{"formula": "TiOs2Si2", "sg": "I4/mmm", "xc": "r²SCAN", "formation energy [eV per atom]": -0.48}
{"formula": "Rh7Zn4P6", "sg": "Im-3m", "xc": "r²SCAN", "formation energy [eV per atom]": -0.55}
{"formula": "CdBeO2", "sg": "Pna21", "xc": "r2SCAN+rVV10", "formation energy [eV per atom]": -2.07}
{"formula": "YRu2P2", "sg": "I4/mmm", "xc": "GGA-PBEsol", "formation energy [eV per atom]": -1.12}
{"formula": "PuAl4", "sg": "Imma", "xc": "r²SCAN", "formation energy [eV per atom]": -0.32, "observed": "formation enthalpy = -181 kJ/mol, or -0.3752 eV/atom"}
{"formula": "Nb3Au2", "sg": "I4/mmm", "xc": "r2SCAN+rVV10", "formation energy [eV per atom]": -0.20}
{"formula": "Pb5O4I2", "sg": "C2/m", "xc": "r2SCAN+rVV10", "formation energy [eV per atom]": -1.13}
{"formula": "CaIrSi3", "sg": "I4mm", "xc": "r²SCAN", "formation energy [eV per atom]": -0.67}
{"formula": "GaAcO3", "sg": "Pm-3m", "xc": "r²SCAN", "formation energy [eV per atom]": -2.96}
{"formula": "Sc3AlO6", "sg": "R-3", "xc": "PBE0", "formation energy [eV per atom]": -3.61}
{"formula": "strontium bromoiodide (SrIBr)", "sg": "Pnma", "xc": "vdW-DF3-opt2", "formation energy [eV per atom]": -2.00}
{"formula": "TlCdAsS3", "sg": "Pmn21", "xc": "r2SCAN+rVV10", "formation energy [eV per atom]": -0.44}
{"formula": "niobium trisulphide (NbS3)", "sg": "P-1", "case": "no spin", "xc": "GGA-PBE", "formation energy [eV per atom]": -0.80}
{"formula": "Na2SnSe2", "sg": "Pnma", "xc": "r²SCAN", "formation energy [eV per atom]": -0.95}
{"formula": "KLiSiF6", "sg": "F-43m", "xc": "r²SCAN", "formation energy [eV per atom]": -3.37}
{"formula": "kyanite-type Al2GeO5", "xc": "r²SCAN", "formation energy [eV per atom]": -2.76}